Simulation summary

r²SCAN predicts that an La atom dissolved interstitially in amorphous GeO₂ (for q = +1, averaged over cells with only the lowest-energy site of each counted) (remark: a learned potential made the glass) has a Bader charge of La of 2.26 e and a total spin magnetic moment of 0.0 Bohr magnetons.
r²SCAN predicts that an La atom dissolved interstitially in amorphous Hf₄₁Si₁₁N₄₈ (initially placed in the largest voids and relaxed, averaged over sites) (remark: a learned potential made the glass) has a Bader charge of La at rest of 1.59 e, a Bader atomic volume of La in the relaxed resting position of 19.7 Å3, a La magmom, relaxed site of 0 Bohr magnetons and a nearest-neighbor distance of La in the relaxed structure of 2.44 Å.